Simulation summary

crystal & case & functional & remark & ¹⁷O Fermi contact term [MHz] & ¹⁷O anisotropic hfi parameter (A∥ − a)/2 [MHz] & eQV_zz/h at the ¹⁷O nucleus [MHz] & EFG asymmetry parameter η & N↑ − N↓ in the atom's Voronoi cell [electrons] & PAW-sphere s spin population of the atom [electrons] \\
\hline
ferroelectric orthorhombic HfO$_2$ & defect pair of a F dopant on an O site and a F dopant on an O site (FO–FO), charge +1, spin 1/2, on the O site with 3 Hf at a mean 2.10 Å and the O site with 3 Hf at a mean 2.10 Å, about C1 symmetry, nucleus: O with 4 Hf at 2.12 to 2.22 Å, 2.12 Å from the atom with the most spin & HSE06 & this charge is never the stable one; the electron may be partly the host's own & -10.3 & -7.77 & 0.90 & 0.75 & 0.098 & 0.001 \\